B2GP-PLYP-D3(BJ)//ωB97X-D3(BJ) predicts that the gas-phase dissociative electron attachment e⁻ + EtCOOH → CH3CHC(O)OH + H⁻ (parent molecule: propionic acid) (remark: not checked against measurements) has a thermodynamic threshold energy at 0 K of 3.36 eV.